Computed values

HSE06 predicts that a Si vacancy near the interface of nitrided SiO2 on the polar faces of 4H-SiC (6.4 Å into the 4H-SiC from interface 2, the C face, (000-1), of 4H-SiC against nitrided SiO2, at a site bonded to 4 C) (remark: one site in one model; this method missed its lab check) has an effective correlation energy U (charge -2) of 0.35 eV and an effective correlation energy U (charge -3) of 0.45 eV.